First-principles data

1. hexagonal GeTi (space group P-6m2, no. 187), lattice fixed to that of SnGe: r2SCAN+rVV10 net spin moment 0.2 Bohr magnetons per atom
2. cubic AgAuIn (space group F-43m, no. 216): PBEsol single-crystal elastic constant C44 1.88 GPa, ν_VRH 0.490, polycrystalline longitudinal elastic wave velocity vl 2.901 km/s, transverse wave speed cT in a polycrystalline solid 0.400 km/s, ΘD (elastic) 48.94 K